Simulation summary

RPBE gives tetragonal TiInN2 (P4/mmm) an E_form of -0.41 eV/atom.

DFT (PBEsol) predicts that monoclinic Mg2Mn3O8 (C2/m) has an E_form of -2.12 eV/atom.